We ran HISS + transition-state theory with a kT/h prefactor on an O vacancy near the interface of amorphous SiO2 on amorphous InGaZnO4 (model 2) (5.4 Å into the amorphous SiO2 from interface 1, total charge 0, reaction: Si-Si + HF → Si-F + H-Si) (remark: one path at one site in one model; not checked against measurements) and found that its log10 kf (kf in s⁻¹, ZPE-corrected) at 125 °C is -13.9, its log10 kf (kf in s⁻¹, ZPE-corrected) at 400 °C is -2.7, its log10 of the backward rate constant in s⁻¹, including ZPE correction, at 125 °C is -25.4 and its log10 of the backward rate constant in s⁻¹, including ZPE correction, at 400 °C is -9.5.

When an oxygen vacancy close to the interface between amorphous SiO₂ and (010) β-Ga₂O₃ (0.8 Å into the β-Ga2O3 from interface 1, total charge +1, reaction: H in the O vacancy → the vacancy + H on a nearby anion) is calculated with r2SCAN + transition-state theory with a kT/h prefactor (remark: one path at one site in one model; an end point may not be fully relaxed; not checked against measurements), the log10 kf (kf in s⁻¹, ZPE-corrected) at 125 °C is -8.3 and the log10 kf (kf in s⁻¹, ZPE-corrected) at 400 °C is 0.6.

We ran HSE06 + transition-state theory with a kT/h prefactor on a regular silicon-silicon bond close to the Si(001)/nitrided SiO₂ interface (1.2 Å into the Si from interface 1, total charge 0, reaction: Si-Si + H2 → Si-H + H-Si) (remark: one path at one site in one model; not checked against measurements) and found that its log10 kf (kf in s⁻¹, ZPE-corrected) at 125 °C is -15.1, its log10 kf (kf in s⁻¹, ZPE-corrected) at 400 °C is -3.4, its log10 of the backward rate constant in s⁻¹, including ZPE correction, at 125 °C is -1.7 and its log10 of the backward rate constant in s⁻¹, including ZPE correction, at 400 °C is 4.5.

When a near-interface Ge dangling bond with three O back-bonds at GeO₂/Ge(001) (3.7 Å into the amorphous GeO2 from interface 2, total charge 0, reaction: Ge• + H2 → Ge-H + H) is calculated with LC-ωPBE + transition-state theory with a kT/h prefactor (remark: one path at one site in one model; not checked against measurements), the log10 kf (kf in s⁻¹, ZPE-corrected) at 125 °C is -0.1, the log10 kf (kf in s⁻¹, ZPE-corrected) at 400 °C is 5.5, the log10 of the backward rate constant in s⁻¹, including ZPE correction, at 125 °C is 9.8 and the log10 of the backward rate constant in s⁻¹, including ZPE correction, at 400 °C is 11.3.

We ran HISS + transition-state theory with a kT/h prefactor on V_O near the interface of HfO₂/SiO₂ on Si₀.₇₅Ge₀.₂₅(001) pseudomorphically strained to Si (2.6 Å into the amorphous SiO2 from interface 1, the upper (001) face of Si0.75Ge0.25 against SiO2, total charge +1, reaction: among the atoms of Si-H-Si, a step that breaks Si-H and forms O-H) (remark: one path at one site in one model; a more direct path may be much lower; not checked against measurements) and found that its log10 kf (kf in s⁻¹, ZPE-corrected) at 125 °C is -23.3, its log10 kf (kf in s⁻¹, ZPE-corrected) at 400 °C is -8.3, its log10 of the backward rate constant in s⁻¹, including ZPE correction, at 125 °C is -5.7 and its log10 of the backward rate constant in s⁻¹, including ZPE correction, at 400 °C is 2.1.

When a N3≡Si• dangling bond near the Si₃N₄/GaN polar-face interfaces (1.0 Å into the amorphous Si3N4 from interface 2, the N face, (000-1), of GaN against Si3N4, total charge 0, reaction: Si-H + H′2 → Si-H′ + HH′) is calculated with HSE06 + transition-state theory with a kT/h prefactor (remark: one path at one site in one model; not checked against measurements), the log10 kf (kf in s⁻¹, ZPE-corrected) at 125 °C is -9.3, the log10 kf (kf in s⁻¹, ZPE-corrected) at 400 °C is 0.0, the log10 of the backward rate constant in s⁻¹, including ZPE correction, at 125 °C is -18.2 and the log10 of the backward rate constant in s⁻¹, including ZPE correction, at 400 °C is -5.3.

When a Si dangling bond (backed by three Si, a centre of the Pb family) near the interface of Si(001) surface covered with Si₄O₅N₂ (0.9 Å into the Si from interface 1, total charge +1, reaction: Si-H + H on an anion → bare Si + H2) is calculated with r2SCAN + transition-state theory with a kT/h prefactor (remark: one path at one site in one model; the H2 is bound to the site; the same calculation in HSE06 missed its lab check), the log10 kf (kf in s⁻¹, ZPE-corrected) at 125 °C is 2.5, the log10 kf (kf in s⁻¹, ZPE-corrected) at 400 °C is 7.0, the log10 of the backward rate constant in s⁻¹, including ZPE correction, at 125 °C is 10.1 and the log10 of the backward rate constant in s⁻¹, including ZPE correction, at 400 °C is 11.5.

We ran HSE06 + transition-state theory with a kT/h prefactor on Ge DB with Ge_2O backbonding near the Al₂O₃/Ge(001) interface (0.9 Å into the Ge from interface 1, the upper (001) face of Ge against Al2O3, total charge +1, reaction: Ge-H + H on an anion → bare Ge + H2) (remark: one path at one site in one model; the bonds that change differ from those named; not checked against measurements) and found that its log10 kf (kf in s⁻¹, ZPE-corrected) at 125 °C is -8.0 and its log10 kf (kf in s⁻¹, ZPE-corrected) at 400 °C is 0.8.

When regular O atom near the a-HfO₂/a-In₃GaZn₂O₈ interface (6.4 Å into the amorphous In3GaZn2O8 from interface 1, total charge +1, reaction: O-H → H on another O, sought towards the channel's middle) is calculated with HISS + transition-state theory with a kT/h prefactor (remark: one path at one site in one model; an end point may not be fully relaxed; may include a change elsewhere in the stack; not checked against measurements), the log10 kf (kf in s⁻¹, ZPE-corrected) at 125 °C is 9.0 and the log10 kf (kf in s⁻¹, ZPE-corrected) at 400 °C is 10.8.

We ran r2SCAN+rVV10 + transition-state theory with a kT/h prefactor on a N3≡Si• dangling bond near the Si₃N₄/Al₀.₂₅Ga₀.₇₅N polar-face interfaces (5.1 Å into the amorphous Si3N4 from interface 2, the N face, (000-1), of Al0.25Ga0.75N against Si3N4, total charge 0, reaction: Si-H + H′2 → Si-H′ + HH′) (remark: one path at one site in one model; not checked against measurements) and found that its log10 kf (kf in s⁻¹, ZPE-corrected) at 125 °C is -15.7 and its log10 kf (kf in s⁻¹, ZPE-corrected) at 400 °C is -3.8.

We ran HISS + transition-state theory with a kT/h prefactor on oxygen vacancy near the a-Al₂O₃/a-InGa₃Zn₂O₈ interface (0.7 Å into the amorphous Al2O3 from interface 1, total charge +1, reaction: H in the O vacancy → the vacancy + H on a nearby anion) (remark: one path at one site in one model; not checked against measurements) and found that its log10 kf (kf in s⁻¹, ZPE-corrected) at 125 °C is -23.3, its log10 kf (kf in s⁻¹, ZPE-corrected) at 400 °C is -8.3, its log10 of the backward rate constant in s⁻¹, including ZPE correction, at 125 °C is 10.8 and its log10 of the backward rate constant in s⁻¹, including ZPE correction, at 400 °C is 11.9.

When a Si dangling bond (backed by two Si and one O) near the interface of HfO2/SiO2 on Si(001) (0.6 Å into the Si from interface 1, the upper (001) face of Si against SiO2, total charge 0, reaction: Si-H + HF → Si-F + H2) is calculated with RPBE + transition-state theory with a kT/h prefactor (remark: one path at one site in one model; not checked against measurements), the log10 kf (kf in s⁻¹, ZPE-corrected) at 125 °C is 6.7, the log10 kf (kf in s⁻¹, ZPE-corrected) at 400 °C is 9.5, the log10 of the backward rate constant in s⁻¹, including ZPE correction, at 125 °C is -20.6 and the log10 of the backward rate constant in s⁻¹, including ZPE correction, at 400 °C is -6.7.

We ran r2SCAN+rVV10 + transition-state theory with a kT/h prefactor on a Si-centred dangling bond with C₃ back-bonds near the nitrogen-incorporated SiO₂/4H-SiC polar-face interfaces (0.7 Å into the 4H-SiC from interface 1, the Si face, (0001), of 4H-SiC against nitrided SiO2, total charge 0, reaction: Si-H + H2O → Si-OH + H2) (remark: one path at one site in one model; not checked against measurements) and found that its log10 kf (kf in s⁻¹, ZPE-corrected) at 125 °C is -4.2, its log10 kf (kf in s⁻¹, ZPE-corrected) at 400 °C is 3.0, its log10 of the backward rate constant in s⁻¹, including ZPE correction, at 125 °C is -22.9 and its log10 of the backward rate constant in s⁻¹, including ZPE correction, at 400 °C is -8.0.

When Si DB with Si_2O backbonding near the Al₂O₃/Si(001) interface (0.6 Å into the Si from interface 2, the lower (001) face of Si against Al2O3, total charge 0, reaction: Si• + H2O → Si-OH + H) is calculated with r2SCAN + transition-state theory with a kT/h prefactor (remark: one path at one site in one model; a route with other bond changes is lower; the released atom ends up bonded, not free; not checked against measurements), the log10 kf (kf in s⁻¹, ZPE-corrected) at 125 °C is -4.4 and the log10 kf (kf in s⁻¹, ZPE-corrected) at 400 °C is 2.9.

When oxygen vacancy near the a-HfO₂/a-InGa₃Zn₂O₈ interface (5.8 Å into the amorphous HfO2 from interface 1, total charge +2, reaction: H in the O vacancy + H on a nearby anion → the vacancy + H2) is calculated with HISS + transition-state theory with a kT/h prefactor (remark: one path at one site in one model; not checked against measurements), the log10 kf (kf in s⁻¹, ZPE-corrected) at 125 °C is 3.6, the log10 kf (kf in s⁻¹, ZPE-corrected) at 400 °C is 7.7, the log10 of the backward rate constant in s⁻¹, including ZPE correction, at 125 °C is 8.5 and the log10 of the backward rate constant in s⁻¹, including ZPE correction, at 400 °C is 10.5.

We ran RPBE + transition-state theory with a kT/h prefactor on a normal Si-Si bond near the interface between SiO₂ and Si₀.₅Ge₀.₅(001) strained to the Si lattice constant (1.6 Å into the Si0.5Ge0.5 from interface 1, total charge 0, reaction: among the atoms of Si-Si + H2O, a step that breaks Si-Si and O-H and forms Si-O, Si-H and Si-O) (remark: one path at one site in one model; a more direct path may be much lower; not checked against measurements) and found that its log10 kf (kf in s⁻¹, ZPE-corrected) at 125 °C is -14.3, its log10 kf (kf in s⁻¹, ZPE-corrected) at 400 °C is -3.0, its log10 of the backward rate constant in s⁻¹, including ZPE correction, at 125 °C is -10.1 and its log10 of the backward rate constant in s⁻¹, including ZPE correction, at 400 °C is -0.5.